At the GGA-PBEsol level, orthorhombic Ca3La(BO3)3 in Ama2 shows a magnetic moment of 0.00 μB per atom.

According to r²SCAN, LuFeNiH6 in F-43m has a formation energy from the elements of -0.23 eV per atom.

According to PBEsol, Reuss's bound at 300 K, orthorhombic Zr3P in Pnma has a PBEsol-calculated K_Reuss at 300 K of 126.3 GPa.

According to r²SCAN, tetragonal Cu2GeSe4 in I-42m has a calculated density of 5.42 g/cm3, an energy relative to the most stable decomposition products of 67 meV/atom, an atomisation energy per atom of 3.33 eV per atom and a N(EF) of 0.80 per eV per atom.

According to the learned potential PET-OMATPES, at its own relaxed structure and not DFT's, rhombohedral KNi3InS2 in R-3m has a MLIP-relaxed volume of 20.65 A^3/atom, a MLIP formation energy (MLIP-relaxed structures) of -0.584 eV per atom and a machine-learned force field energy above the hull of competing phases at MLFF-optimised geometries of 89 meV/atom.

At the r²SCAN+rVV10 level, tetragonal Ba2AgS2I2 in I4/mmm shows a calculated density of 5.27 g/cm3, an energy relative to the most stable decomposition products of -31 meV/atom, an atomisation energy per atom of 4.06 eV per atom and a N(EF) of 0.11 per eV per atom.

According to r²SCAN, Ti5Al2C3 MAX phase has a flat-surface solar absorptance of 49 %, a LSPR quality factor −ε′/ε″ (λ = 532 nm) of 0.00, a reflectance at 532 nm of 45 % and a luminous transmittance in daylight (10 nm film) of 27 %.

At the a calculation of effective masses (r²SCAN on HSE06's structure, without spin-orbit coupling) level, orthorhombic BaPbHf2O6 in Imm2 shows an average hole effective mass of 1.43 mₑ, a DOS effective mass of electrons mde of 0.76 mₑ, a smallest principal value of the conduction-band effective mass tensor of 0.34 mₑ, a m*e along the heaviest axis of 0.63 mₑ, an energy separation to the next conduction band at the CBM of 1.33 eV and a valence-band DOS effective mass of 3.88 mₑ.

According to r²SCAN+D4, monoclinic LuOAt in P21/m has a calculated density of 7.89 g/cm3.

According to linear response in PBEsol, hexagonal Sc3CoAl3Ge2 in P-62m has an electron-phonon coupling constant λ of 0.21.

According to r²SCAN, orthorhombic Ca2MgAl2 in Immm has a mean atomic volume of 26.7 A^3/atom.

At the HSE06 level, InGa2Se3 in Cm shows a computed Eg of 1.51 eV.

At the r²SCAN with the coupling to phonons level, trigonal InSb2O6 in P-31m shows a r2SCAN Sommerfeld coefficient of 7.33 mJ/(mol K²).

According to PBEsol, from the optical spectrum, orthorhombic ZrOsBe in Pnma (wavelength: 450, thickness: 10) has a Drude plasma frequency of 2.82 eV.

According to r²SCAN+rVV10, TlBiHg2Te4 in P-3m1 has a calculated density of 7.84 g/cm3, an energy relative to the most stable decomposition products of 45 meV/atom and an atomisation energy per atom of 2.26 eV per atom.

According to LDA, NiCN2 in P63/mmc has a TD-DFT optical penetration depth δp at λ = 30.4 nm of 15.6 nm, a TD-DFT optical penetration depth δp at λ = 58.4 nm of 7.5 nm, a 30.4 nm reflectivity calculated with time-dependent DFT of 1.48 % and a 58.4 nm reflectivity calculated with time-dependent DFT of 13.1 %.